DFT results

BiSbTe2O7 (#5) / MACE-MPA-0+D3(BJ) (machine-learned potential) (remark: doubtful: the cell and its end members may not have kept one structure) / alloy formation enthalpy from the C2/m parent compounds Bi2Te2O7 and Sb2Te2O7: -4.309 meV atom⁻¹